chalcopyrite BeSiP2 by derived from diffusion Monte Carlo on cohesion (with LDA's fixed nodes) and from the RPA on formation and cohesion (on r2SCAN's orbitals) → cohesive-energy deficit in the random-phase approximation (RPA) 0.08 eV atom⁻¹
tetragonal PtSe (P42/mmc, tetragonal) by DFT-HSE06 → computed minimum direct band gap 1.26 eV
tetragonal CuMg2GaS4 (I-4, tetragonal) by DFT-r2SCAN → shear modulus of elasticity 27 GPa, Young's modulus 72 GPa
TiMoAs2 (Pmc21) by DFT-r2SCAN → magnetization M 0.00 Bohr magnetons per atom
monoclinic Cs4AsH (C2/c, monoclinic) by derived from DFT (r2SCAN) → r2SCAN mean-field band gap underlying one-shot GW 0.58 eV
Heusler Co2NbAl (Fm-3m, cubic) by r2SCAN+rVV10 → computed Eg 0.00 eV
tetragonal NaLaTa2O7 (I-4m2, tetragonal), (001) slab by DFT-r2SCAN → E_surf 0.57 J/m²
Mg6Fe23 (Fm-3m) by DFT-r2SCAN → shear modulus of elasticity 63 GPa, Young's modulus 161 GPa
cubic NiRhAl2 (Fm-3m, cubic) by DFT-r2SCAN → E_f -0.86 eV atom⁻¹
monoclinic SnI2Cl2 (C2/c, monoclinic) by DFT-HSE06 → computed minimum direct band gap 3.30 eV, bandgap calculated with spin–orbit coupling (SOC) 3.07 eV
C15 ZrFe2 (Fd-3m, cubic) by DFT-r2SCAN → magnetization M 1.19 Bohr magnetons per atom [measured: saturation moment per atom 1.04 μB (cubic Laves, polycrystal, 4.2 K, saturation magnetization)]
tetragonal Sc4AuCd3 (P4/mmm, tetragonal), (104) slab by DFT-r2SCAN → E_surf 1.21 J/m²
tetragonal Sc5MgCo4 (P4/mmm, tetragonal), (001) slab by DFT-r2SCAN → E_surf 0.95 J/m²
orthorhombic HfFeAl (Cmcm, orthorhombic), (111) slab by DFT-r2SCAN → E_surf 2.29 J/m²
rhombohedral MgTi4Co5 (R-3m, rhombohedral), (11-20) slab by DFT-r2SCAN → WF 4.27 eV
ZrZn (Pm-3m), (211) surface by DFT-r2SCAN → WF 3.78 eV
hexagonal YRh3 (P63/mmc, hexagonal) by DFT-r2SCAN → shear modulus of elasticity 69 GPa, Young's modulus 185 GPa
monoclinic Ca3Si2P4 (P21/c, monoclinic) by DFT-r2SCAN → mass per unit volume 2.53 g/cm³, energy relative to the most stable decomposition products -67 meV per atom, cohesive energy of the solid 4.28 eV atom⁻¹
NiTeO3 (Pnma) by a study of an altermagnet's splitting in HSE06 (with r2SCAN+U's k-mesh correction) (remark: from a coarse k-mesh) → HSE06 mean altermagnetic band splitting 0.027 eV
orthorhombic BaAu3Sb (Cmcm, orthorhombic) by DFT-r2SCAN → magnetization M 0.00 Bohr magnetons per atom
orthorhombic Hf2ZnB2 (Cmmm, orthorhombic) by DFT-r2SCAN → mass per unit volume 11.35 g/cm³, energy relative to the most stable decomposition products -8 meV per atom, cohesive energy of the solid 6.06 eV atom⁻¹, density of states at the Fermi level 0.19 per eV per atom
double perovskite Ca2MgWO6 by the RPA on the bulk modulus (on r2SCAN's orbitals) → RPA bulk modulus 150.8 GPa
orthorhombic Bi3In2Se7I (Pnma, orthorhombic), light: 638, lifetime: 1, gap: HSE06, bands: semilocal, shift: 0.39 by AMSET (on r2SCAN's bands) (remark: with an input set by hand) → electron mobility (μe) of the cell's absorber 20.1 cm² V⁻¹ s⁻¹, hole drift mobility in the PV cell 2.6 cm² V⁻¹ s⁻¹
monoclinic Zr2NiP (P21/m, monoclinic) by DFT-r2SCAN → incompressibility 162 GPa